Simulation summary

compound	symmetry	case	method	remark	result
substitutional Be on the Zr site in amorphous Zr₄₁Si₁₁N₄₈	-	mean over sites	r²SCAN	a learned potential made the glass	magnetic moment per Be atom 0 Bohr magnetons; first-neighbour distance of the Be atom 1.71 angstrom
pentatitanium trisilicide	P6₃/mcm	Be diffusion via vacancies, on Ti's site, paired with a vacancy of Ti	r²SCAN	-	local magnetic moment on Be in the most stable configuration 0 Bohr magnetons; ΔV_rel (ground state) -12.8 Å^3; closest Be-Ti contact in the lowest-energy structure 2.51 angstrom; closest Be-Si contact in the lowest-energy structure 2.56 angstrom